## second transition state in the aqueous oxidation of the Si-Si bond of SiF3-SiH3 (a cluster model of silicon) by peracetic acid with HF, 3 further explicit waters, etchant at 1 mol/L, its parts already together, multistep oxidation; at this point: Si-O forms, Si-Si breaks and O-O breaks
ωB97M-V/SMD//B3LYP-D4 results
Wiberg bond index of the Si–Si bond to the leaving group: 0.71
partial charge on the central Si from IAO population analysis: 1.73 e
net atomic charge of the leaving Si from IAO population analysis: 0.33 e

## monoclinic ZrO2 [P21/c], Fe migration by the interstitial mechanism, path: the lowest for long-range travel within one plane, charge 0
r²SCAN results
remark: the supercell may bias an open shell's anisotropy; not checked against measurements
∂Em/∂ε_biax in the (001) plane, tensile strain positive: -79 meV/%
slope of the hopping barrier versus tensile strain for uniaxial loading along [100]: -20 meV/%

## 4H-SiC(000-1), with one H on each top C atom, etch step (*Si)3CH + O(g) → (*Si)3C• + OH(g) (O• taking H), 0.98 nm² cell
r2SCAN+rVV10 results
remark: not checked against measurements; on the hexagonally stacked one of this polytype's two terraces
net reaction energy including product desorption, relative to the separated reactants: -0.32 eV

## a-SiO2 with F coverage of 4.1 nm⁻², Al atom (bonded to 2 C and Cl, and to F of the surface) of intact adsorbed AlMe2Cl, coverage 0.69 per nm²
PBEsol ΔSCF on r2SCAN+rVV10 geometries results
remark: not checked against measurements; one small patch, and a learned potential made the glass; the surface is metastable, as it has a lower form; at best metastable, as a reacted form is lower
Al 2p3/2 core-level shift (CLS) referenced to Al coordinated by 2 C and Cl in the free AlMe2Cl molecule: -0.93 eV